Q: What does r²SCAN on HSE06 geometries give for the vacancy-F pair (Va_{O}–F_{O}) in zircon-type ZrSiO4 (charge -2, spin 1/2, about Cs symmetry, nucleus: O with 1 Si at 1.63 Å and 2 Zr at 2.06 to 2.34 Å, 2.34 Å from the atom with the most spin, mean of 2 alike) (remark: in a test radical the isotropic part was over 25% off the all-electron value)?
A: The ¹⁷O isotropic hyperfine coupling constant is -2.16 MHz and the electron–nuclear dipolar coupling constant T for ¹⁷O (A∥ = A_iso + 2T) is -2.39 MHz.

Q: What does PBEsol on r²SCAN geometries give for an added Ge atom in a-Ni50Zr50 (largest interstitial voids as initial sites, relaxed, arithmetic mean over sites) (remark: the same calculation in r2SCAN missed its lab check; a learned potential made the glass; other atoms move most in some hops; single hops understate the barrier to diffusion)?
A: The min Em (single hop) is 0.83 eV.

Q: What does HSE06-D3(BJ)//r²SCAN+rVV10 give for the reaction O-H* + O-Ga(NMe2)2* → (O)2Ga(NMe2)* + HNMe2 (later ligand exchange; following O-H* + Ga(NMe2)3 → O-Ga(NMe2)2* + HNMe2; the grafted Ga is bonded to one O and one OH of the surface) on a-SiO2 surface with an areal OH density of 4.1 × 10¹⁴ cm⁻² (simulation cell of area 1.45 nm²) (remark: one patch of a glass that a learned potential made; the starting surface has a lower form)?
A: The calculated energy gap of the unreacted thin slab including surface states is 4.11 eV, the highest occupied level of the slab relative to the vacuum level before the reaction is -5.63 eV, the energy of the slab's lowest unoccupied state relative to the vacuum level before reaction is -1.53 eV, the calculated thin-slab Eg at the TS including surface states is 5.42 eV, the calculated post-reaction bandgap of the thin slab with surface states included and any volatile product desorbed is 5.03 eV and the highest occupied orbital energy E_HOMO of the reacted slab (vacuum level at zero, any gaseous product desorbed) is -7.00 eV.

Task: estimate the r²SCAN+rVV10 result for a single Cu adatom on one layer of pseudomorphic Ru on Pt(111) (remark: not checked against measurements; the program warned about an electronic state; the slab's magnetism may be an artefact; the added element's arrangement is assumed).
Answer: activation energy for adatom hopping along the easiest direction 0.180 eV

Q: What does HSE06 give for interstitial O atom in the vicinity of the a-HfO2/a-InGa3Zn2O8 interface (d = 3.4 Å from interface 2 into a-HfO2, first shell: 2 Hf / 1 O (charge +2), 3 Hf (charge -2)) (remark: one site in one model; the glass itself may hold the carrier; includes a wider rearrangement of the stack; not converged with the cell's size; this method missed its lab check; includes rebonding)?
A: The ΔQ between the relaxed geometries of charge states +2 and +1 is 12.5 amu^½ Å.

Q: What does r²SCAN-D4//ωB97X-D3(BJ) give for the gas-phase oxygen transfer Ir(EtCp)(CO) + N2O → IrO(EtCp)(CO) + N2 (remark: the same calculation in ωB97M-V missed its lab check on activation energies; strong spin-orbit coupling is left out; a far lower saddle may exist)?
A: The singlet TS enthalpy at 298 K with respect to the isolated reactants (step 1 of 2) is -41.2 kJ/mol.

Q: What does ωB97M-V/SMD//B3LYP-D4 give for the aqueous cleavage of the Ga-O bond of Ga(OH)2(H2O)-OIn(OH)2(H2O) (a cluster model of an oxide of In, Ga, Zn or Sn, such as IGZO or ITO) by HF with H3O⁺ (microsolvated by 3 additional H2O, c(preassociated etchant) = 1 mol/L, entering ligand first adds to the metal center) (remark: this method missed its lab check; includes the metal's uptake of water; the metal may hold too few waters; forms with a further bridge, which can be much lower, were left out)?
A: The ΔGRC relative to isolated reactants (T = 25 °C) is -118.0 kJ/mol, the G_rel of the 1st TS (forming Ga–F bond, 25 °C, zero at separated reactants) is -94.1 kJ/mol, the free energy at 25 °C of the intermediate with the bond unbroken and a new non-aqua ligand on the metal centre, relative to the isolated reactants is -120.5 kJ/mol, the relative free energy of TS2 at 25 °C (Ga-O cleavage, separated reactants taken as zero) is -91.4 kJ/mol and the Gibbs free energy of the product complex relative to the separated reactants at 25 °C is -111.7 kJ/mol.

Q: What does HISS give for an O vacancy holding one H in amorphous In-Ge oxide (In:Ge = 5:1) (Fermi level at the conduction band minimum, against ½O2 and ½H2) (remark: a learned potential made the glass; not checked against measurements)?
A: The site-to-site standard deviation of the formation energy in charge state +1 is 0.32 eV.